Computed values

Compound & Space group & System & Method & Result & observed \\
\hline
fcc magnesium & - & neutral interstitial Mg (Mg$_{i}$), 27-atom host supercell & PBEsol & displacement d$_{max}$ of the most displaced host atom 0.395 Å & - \\
Ta$_3$CN$_2$ & R32, #155 & neutral C-site vacancy (V$_{C}$), 24-atom host supercell & optB86b-vdW & density of electronic states g(E) within roughly 0.4 eV on either side of the Fermi level 0.352 states/eV per atom & - \\
boron subphosphide (B$_6$P) & R$\bar{3}$m, #166 & (0001) surface plane, t$_{film}$ = 7.9 Å & SCAN & electron affinity χ 4.20 eV & - \\
silica (SiO$_2$) & I4$_1$/amd, #141 & Si-site Ag (Ag$_{Si}$), 1-in-10 replacement & B3LYP & theoretical widest gap in the density of states around E$_F$ 4.599 eV; theoretical energy gap between occupied and unoccupied states 2.319 eV; total spin moment m$_s$ of the cell 1 μB; maximum site-projected spin moment 0.384 μB & undoped SiO2 (amorphous, fused silica): band gap 9.0 eV (298 K) \\